## aqueous [Cu(C2H4NO2)(OH)(H2O)2], square pyramidal, doublet, ligand bound by 1 amine N and 1 carboxyl O; ligand, in any protonation state: glycinate
ωB97M-V/SMD//B3LYP-D4 with no outer waters results
IAO charge on Cu: 1.38 e
intrinsic atomic orbital charge on the glycinate ligand: -0.71 e
mean net charge per inner-sphere water molecule in the intrinsic atomic orbital basis: 0.06 e
net IAO charge on coordinated hydroxide: -0.78 e
partial charge on the most positive H atom from intrinsic atomic orbital analysis: 0.434 e
Cu atomic spin density: 0.71

## water-solvated [Cu(NH3)(OH)] complex, linear complex, total spin 0
ωB97M-V/SMD//B3LYP-D4 with no outer waters results
IAO charge on Cu: 0.67 e
intrinsic atomic orbital charge on the ammonia ligand: 0.15 e
net IAO charge on coordinated hydroxide: -0.82 e
partial charge on the most positive H atom from intrinsic atomic orbital analysis: 0.369 e

## aqueous [Cu(C4H5O6)(H2O)5]⁺, octahedral, doublet, ligand bound by 1 carboxyl O, protonated at alcohol O ×2 and carboxyl O; ligand, in any protonation state: L-tartrate
ωB97M-V/SMD//B3LYP-D4 with no outer waters results
IAO charge on Cu: 1.45 e
intrinsic atomic orbital charge on the L-tartrate ligand: -0.69 e
mean net charge per inner-sphere water molecule in the intrinsic atomic orbital basis: 0.05 e
partial charge on the most positive H atom from intrinsic atomic orbital analysis: 0.440 e
Cu atomic spin density: 0.79

## [Cu(C3H3NS)(H2O)5]²⁺ complex in water, octahedral, doublet, ligand bound by 1 ring N; ligand, in any protonation state: thiazole
ωB97M-V/SMD//B3LYP-D4 with no outer waters results
IAO charge on Cu: 1.45 e
intrinsic atomic orbital charge on the thiazole ligand: 0.16 e
mean net charge per inner-sphere water molecule in the intrinsic atomic orbital basis: 0.08 e
partial charge on the most positive H atom from intrinsic atomic orbital analysis: 0.440 e
Cu atomic spin density: 0.78

## [Cu(C2H3N3)(H2O)5]²⁺ complex in water, octahedral, doublet, ligand bound by 1 ring N, protonated at ring N; ligand, in any protonation state: 1,2,4-triazole
ωB97M-V/SMD//B3LYP-D4 with no outer waters results
IAO charge on Cu: 1.44 e
intrinsic atomic orbital charge on the 1,2,4-triazole ligand: 0.22 e
mean net charge per inner-sphere water molecule in the intrinsic atomic orbital basis: 0.07 e
partial charge on the most positive H atom from intrinsic atomic orbital analysis: 0.441 e
Cu atomic spin density: 0.78

## aqueous [Cu(OH)4]⁻, square planar, singlet
ωB97M-V/SMD//B3LYP-D4 with no outer waters results
IAO charge on Cu: 1.54 e
average intrinsic atomic orbital (IAO) charge per OH ligand: -0.64 e
partial charge on the most positive H atom from intrinsic atomic orbital analysis: 0.384 e

## water-solvated [CuF(OH)(H2O)3] complex, square pyramidal, doublet
ωB97M-V/SMD//B3LYP-D4 with no outer waters results
IAO charge on Cu: 1.45 e
Knizia IAO charge on the ligated F atom: -0.85 e
mean net charge per inner-sphere water molecule in the intrinsic atomic orbital basis: 0.06 e
net IAO charge on coordinated hydroxide: -0.79 e
partial charge on the most positive H atom from intrinsic atomic orbital analysis: 0.432 e
Cu atomic spin density: 0.77

## aqueous-phase [Cu(CHN4)(H2O)4]+, square pyramidal, doublet, ligand bound by 1 ring N; ligand, in any protonation state: tetrazolate
ωB97M-V/SMD//B3LYP-D4 with no outer waters results
IAO charge on Cu: 1.44 e
intrinsic atomic orbital charge on the tetrazolate ligand: -0.74 e
mean net charge per inner-sphere water molecule in the intrinsic atomic orbital basis: 0.08 e
partial charge on the most positive H atom from intrinsic atomic orbital analysis: 0.446 e
Cu atomic spin density: 0.75